First-principles data

ordered MgTe0.75S0.25 [Pmm2], temperature: 300, mass of: S, mass: 79.0 by Boltzmann equation in r²SCAN+rVV10, with S's mass set to 79 -> off-diagonal share of the phonon thermal conductivity at 300 K from r2SCAN Boltzmann transport with one atomic species assigned a different mass 0.68 %, four-phonon contribution to the total scattering rate of heat-carrying phonons at 300 K with one element's mass modified (BTE, r2SCAN) 14.3 %, mean free path above which phonons carry half of the heat at 300 K (Boltzmann transport equation, r²SCAN, altered mass for one element) 100.4 nm, lattice thermal conductivity along the a axis at 300 K from the Boltzmann transport equation in r2SCAN with the atomic mass of one element changed 10.38 W/m-K, b-direction κph at 300 K from the Peierls–Boltzmann equation at the r²SCAN level, with one element assigned a different atomic mass 8.66 W/m-K, c-axis lattice thermal conductivity at 300 K from the Boltzmann transport equation in r2SCAN with the atomic mass of one element altered 7.89 W/m-K
AgHf4N3 [R-3m], (0001) surface by DFT-r2SCAN -> specific surface energy 1.55 J/m2